Simulation summary

crystal; space group; system; functional; remark; result
Pca2_1 HfO2:(Al,Y) with 3.12% Al and 3.12% Y on the cation sublattice and 1.56% charge-compensating V_O on the O sublattice; -; σ = 0, Hf30AlYO63 SQS (one configuration), homogeneous P reversal through P4_2/nmc; r²SCAN+rVV10; the tetragonal structure is distorted; "mean anion displacement relative to the cations 0.523 angstrom; Z* of an anion averaged over its travel -1.94 e"
amorphous Ga-Zn oxide (Ga:Zn = 2:1); -; "Zn atom (bonded to 4 O; 3.27 Å from the defect) at an O vacancy (charge +2; the missing O was bonded to 2 Ga and 1 Zn; nearest metals Zn at 2.4 Å, Ga at 2.5 Å, Ga at 2.8 Å, Ga at 2.9 Å and Zn at 3.3 Å)"; LAK on r²SCAN geometries; "such values missed their lab check; a learned potential made the glass"; nuclear quadrupole coupling constant C_Q of ⁶⁷Zn 22.5 MHz
amorphous mixed oxide of indium, gallium and zinc in the atomic proportions 10:1:1; -; "O atom (bonded to 3 In; 2.71 Å from the defect) at an O vacancy (charge 0; the missing O was bonded to 4 In; nearest metals In at 1.5 Å, In at 1.9 Å, In at 2.4 Å, In at 2.6 Å and In at 3.7 Å)"; LAK on r²SCAN geometries; "such values missed their lab check; a learned potential made the glass; includes a lasting rearrangement of the glass"; ¹⁷O quadrupolar coupling constant C_Q 3.94 MHz
α-In2Se3-type monolayer of Al2SSe2 (Se-Al-S-Al-Se from the bottom); -; relaxed from a polar starting structure with the fourfold-coordinated metal at the bottom and the sixfold-coordinated one on top; r2SCAN; not checked against measurements; "valence band edge referenced to the upper vacuum level -6.880 eV; energy of the conduction band bottom with the top-side vacuum level set to zero -4.767 eV"
O on N's site with added H near the interface of Si3N4 on the polar faces of Al0.25Ga0.75N; -; 4.1 Å into the Al0.25Ga0.75N from interface 1, the metal face, (0001), of Al0.25Ga0.75N against Si3N4; TASK; "one site in one model; a metastable level in HSE06; the passivant doesn't stay bonded at the defect; the same calculation in HSE06 missed its lab check"; ε(+1/0) − E_VBM, Al0.25Ga0.75N 0.80 eV
the gas-phase dissociative ionization e⁻ + SeH(NEt2) → Se(NEt2) + H⁺ + 2 e⁻; -; -; CCSD(T)//ωB97X-D3(BJ); not checked against measurements; thermodynamic energy threshold E_thr at 0 K 16.33 eV
cubic Y2O3; Ia-3; N on O's site next to Si on Y's site, charge -1, spin 1/2, on the Y site with 6 O at a mean 2.28 Å, about C1 symmetry, nucleus: O with 1 Si at 1.69 Å and 3 Y at 2.50 to 2.78 Å, 2.62 Å from the atom with the most spin; r²SCAN on HSE06 geometries; this charge is never the stable one; "¹⁷O NQCC -4.00 MHz; net unpaired spin inside the atomic Voronoi polyhedron 0.048 electrons"
amorphous mixed oxide of indium, gallium and zinc in the atomic proportions 2:3:1; -; O atom (neighbours Ga at 1.80 Å (which has 4 O), Ga at 1.86 Å (5 O)), quenched structure 4, no defects, broadening of 1 eV, energy axis shifted so the ZnO peak matches experiment; LAK with a full core hole on r²SCAN geometries; "not checked against measurements; a learned potential made the glass"; "X-ray absorption cross-section σ at O K-edge peak 1 of 4 1.06 Mb; σ_peak (O K-edge, 2nd of 4 peaks) 0.83 Mb; O K-edge XANES intensity at the top of peak 3 of 4 (as a cross section) 0.62 Mb; cross section at the 4th of 4 maxima in the O K-edge XANES 0.36 Mb"
non-crystalline In-Ga oxide of metal composition In:Ga = 2:1; -; O atom (neighbours Ga at 2.00 Å (which has 5 O), In at 2.08 Å (6 O), Ga at 2.14 Å (6 O), In at 2.19 Å (6 O)), quenched structure 2, no defects, broadening of 1 eV, energy axis shifted so the ZnO peak matches experiment; r²SCAN with a full core hole; "such values missed their lab check; a learned potential made the glass"; "O K-edge onset energy (σ = 0.25 Mb) 532.07 eV; centroid energy of the O K-edge absorption spectrum between 528 and 548 eV 538.30 eV; photon energy of the 1st of 2 absorption maxima at the oxygen K edge 535.0 eV; O K-edge XAS peak position (peak 2 of 2) 540.2 eV"
amorphous Ga-Zn oxide (Ga:Zn = 1:2); -; "Zn atom (bonded to 4 O; 3.40 Å from the defect) at interstitial H (charge -1; as H on metal; nearest metals Ga at 1.6 Å, Zn at 1.7 Å, Zn at 2.8 Å, Ga at 3.1 Å and Zn at 3.4 Å)"; HSE06 on r²SCAN geometries; "such values missed their lab check; a learned potential made the glass; usually not the lowest form at this charge; includes a lasting rearrangement of the glass"; nuclear quadrupole coupling constant C_Q of ⁶⁷Zn -28.1 MHz
amorphous As2Se3; -; one CO2 molecule, at one cell's lowest site, centred 2.37 Å from the nearest atom of the undisturbed glass, closest contact O to As 2.97 Å; r²SCAN on r²SCAN+rVV10 geometries; "not checked against measurements; a learned potential made the glass"; insertion energy (from the gas phase, negative when bound) 0.27 eV
(101)-oriented α-cristobalite SiO2 with surface concentrations of 2.4 × 10¹⁴ OSi(CH3)3/cm² and 2.4 × 10¹⁴ OH/cm²; -; "Zr atom (in a molecule with no bond to the surface; bonded to 4 N) of intact adsorbed Zr(NMe2)4, coverage = 0.61/nm2"; r²SCAN ΔSCF on r²SCAN+rVV10 geometries; "its lab check passed, but had no case like this; one of several forms of this termination; its calibration, in a metal, may not carry over; less sure for a transition metal in a compound"; Zr 3d5/2 binding energy (referenced to the vacuum level of the adsorbate-free surface, calibrated to one measured line) 184.58 eV
reactant complex of the gas-phase protonolysis Co(acac)2 + (CH3)3CNH2 → Co((CH3)3CNH)(acac) + Hacac; -; "quartet; Hacac: acetylacetone (enol), acac: acetylacetonate"; ωB97M-V//ωB97X-D3(BJ); not checked against measurements; enthalpy change from the free reactants at 298 K -60.2 kJ mol⁻¹
dissociation of ReO2F3 into ReOF3 and O in the gas phase; -; -; CCSD(T)//ωB97X-D3(BJ); "not checked against measurements; some of this molecule's thresholds have a large triples correction"; bond dissociation energy (BDE) at 0 K 5.79 eV
H-terminated Si(001)-(2×1) under −1.5% biaxial strain; -; neutral In atom on Si's site, computational cell spanning 2.29 nm^2; rev-vdW-DF2//r²SCAN+rVV10; r2SCAN+rVV10 missed its lab check; "sixth-layer segregation energy relative to the ninth layer, negative if favourable -0.02 eV; segregation energy from the ninth atomic layer to the top atomic layer, with that site's H gone to the gas as ½ H2 (negative if favourable) -0.60 eV"
polar Pca2₁ phase of ZrO2 with 6.25 cat.% Ga and compensating vacancies on 1.56% of O sites; -; ε = +1% (biaxial), (111) film, Zr30Ga2O63 SQS supercell, uniform P reversal, spacer and polar layers trading places; LDA; not checked against measurements; "ferroelectric switching energy barrier 31.9 meV per formula unit; energy of the switched state relative to the initial state, with the dopant sites unchanged 27.1 meV per formula unit; c-axis spontaneous polarization, half the polarization change on switching 44.5 μC/cm2"
alpha-alumina; R-3c, #167; hafnium-for-aluminum substitution neighboring an aluminum vacancy defect (HfAl–VAl), charge -3, spin 1/2, about C1 symmetry, nucleus: Hf with 6 O at 1.91 to 2.26 Å, part of the defect and with the most spin; PBEsol on HSE06 geometries; "hardly checked against measurements for such a metal; the orbital term is left out, and may be large; the isotropic part lacks core polarization"; "¹⁷⁷Hf isotropic hyperfine parameter a_iso -53.8 MHz; ¹⁷⁷Hf dipolar HFC A_dip (A∥ = A_iso + 2A_dip) -19.3 MHz"
amorphous In-Ga-Zn oxide (In:Ga:Zn = 1:2:1); -; "Ga atom (bonded to 5 O; 3.90 Å from the defect) at an O vacancy (charge +2; the missing O was bonded to 1 In and 3 Ga; nearest metals In at 2.0 Å, Ga at 2.3 Å, Ga at 2.3 Å, Ga at 2.6 Å and Ga at 3.4 Å)"; r2SCAN; "not checked against measurements; a learned potential made the glass; includes a lasting rearrangement of the glass; without the cell's charged background, about 0.2 eV higher per unit of positive charge; with the core hole its sign may differ"; "initial-state chemical shift of the Ga 1s binding energy from its mean in the defect-free film 0.19 eV; Ga 1s binding energy shift without final-state effects, relative to the same atom in the absence of the defect 0.27 eV"
Si; P63/mmc; hexagonal-diamond structure, in tension along [2-1-10], other stresses relaxed; r2SCAN; on a k-mesh that may miss the band edges; "calculated band gap at 0% tensile strain 0.62 eV; calculated band gap at 1% tensile strain 0.46 eV; calculated band gap at 2.5% tensile strain 0.23 eV; calculated band gap at 5% tensile strain 0.00 eV; calculated band gap at 7.5% tensile strain 0.00 eV; calculated band gap at 10% tensile strain 0.00 eV"
an In vacancy near the interface of HfO2 on In-terminated InAs(001); -; 3.5 Å into the InAs from interface 2, the lower cation-terminated (001) face of InAs against HfO2, at a site bonded to 4 As; r2SCAN; "one site in one model; one charge is only metastable; a nearby site is lower; a lower state of another sort isn't counted; the same calculation in HSE06 missed its lab check"; ε(-2/-3) − E_VBM, InAs 0.32 eV
clean GaN(10-10); -; "band of the antisymmetric C-H stretch of CH3 bonded to Si (the 3rd highest in wavenumber of 3 such; 2 modes per cell) at the reacting site after the step SiMe3(NMe2) → SiMe3* + NMe2*, slab model with a cell area of 1.0 nm²"; rev-vdW-DF2; the product may have lower forms; intensity-weighted mean harmonic frequency 2955 cm^-1
polar Pca2₁ phase of Hf0.5Zr0.5O2 with 6.25 cat.% Tm and compensating vacancies on 1.56% of O sites; -; σ = 0, Hf15Zr15Tm2O63 SQS (one configuration), homogeneous P reversal through P4_2/nmc; r2SCAN; not checked against measurements; "ferroelectric switching energy barrier 46.8 meV per formula unit; energy of the switched state relative to the initial state, with the dopant sites unchanged 13.2 meV per formula unit; c-axis spontaneous polarization, half the polarization change on switching 47.6 μC/cm2"
amorphous indium tungsten oxide (In:W = 5:1 in atomic ratio) with interstitial hydrogen; -; 165-atom model no. 6; HISS + transition-state theory with r²SCAN prefactors; "a learned potential made the glass; the activation energy is too high, to judge by measurements on In-Ga-Zn oxides"; "E_a of defect diffusion in charge state +1, 100–400 °C 1.71 eV; log10 of the frequency factor D_0 for diffusion in cm²/s, charge +1, 100–400 °C 0.2"
AlI* → Al* + I* on Al/Rh-terminated RhAl(110) with 8.9 O/nm² preadsorbed; -; periodic surface cell of 1.01 square nanometres; harmonic transition-state theory on rev-vdW-DF2; "this method missed its lab check on clean surfaces' barriers; the surface itself rearranges; may include a further rebuilding of the surface"; "log10 of the forward rate constant in s⁻¹ at 200 °C 3.5; log10 of the forward rate constant in s⁻¹ at 300 °C 5.0; log10 of the forward rate constant in s⁻¹ at 400 °C 6.1; common logarithm of the rate constant of the back reaction in s⁻¹ per site, at 300 °C and unit coverages 5.0"